DFT results

Task: estimate the r²SCAN result for Br4 Li1 Ni1 in #14.
Answer: mean spins with what they induce (Ni) 1.03 μB

Task: estimate the r²SCAN result for YCo2Ge2 in I4/mmm.
Answer: mean spins with what they induce (Co) 0.78 μB

Q: What does r2SCAN+U give for As1 Cu1 Ir1 O6 in #15?
A: The mean spins with what they induce (Cu) is 1.6 μB and the mean spins with what they induce (Ir) is 1.4 μB.

Q: What does r²SCAN give for Rb2AgPdF6 in Fm-3m?
A: The mean spins with what they induce (Pd) is 0.99 μB.

Task: estimate the r²SCAN result for Cr3 Mo1 N1 in #221.
Answer: mean spins with what they induce (Cr) 1.1 μB

Q: What does r2SCAN+rVV10 give for C₁₂H₁₀CoN₄O₆V₂ in #2?
A: The mean spins with what they induce (Co) is 3 μB.

Q: What does r²SCAN give for Ru2 Ta1 Zr1 in #225?
A: The mean spins with what they induce (Ru) is 0.16 μB.

Q: What does r²SCAN give for Na1 O4 Os1 in #88?
A: The mean spins with what they induce (Os) is 0.82 μB.

Q: What does r2SCAN+U give for Na1 O4 V2 in #15?
A: The mean spins with what they induce (V) is 1.5 μB.

Q: What does r²SCAN give for Cr1 N1 Ti1 in #129 (remark: With all its spins parallel, the crystal lies 181 meV per spin above this order in r2SCAN, which is far less than in the model. So its spins don't follow the model, and none of these values can be relied on; may be wrong, to judge by measurements)?
A: The mean spins with what they induce (Cr) is 1.83 μB.

Q: What does r²SCAN give for CoRu2Ga3 in P4/mmm?
A: The mean spins with what they induce (Co) is 0.61 μB.

Q: What does r²SCAN give for Ba2NiFe10Sn2O22 in P-3m1?
A: The mean spins with what they induce (Ni) is 1.82 μB.

Q: What does r2SCAN+U give for Mg2 O6 Ta1 V1 in #146?
A: The mean spins with what they induce (V) is 2 μB.

Q: What does r²SCAN give for GdCuO3 in Pnma?
A: The mean spins with what they induce (Gd) is 7 μB.

Q: What does r²SCAN give for O6 Sn1 V2 in #12?
A: The mean spins with what they induce (V) is 1 μB.

Task: estimate the r²SCAN result for Ca2CoAgN in P4/mmm.
Answer: mean spins with what they induce (Co) 0.67 μB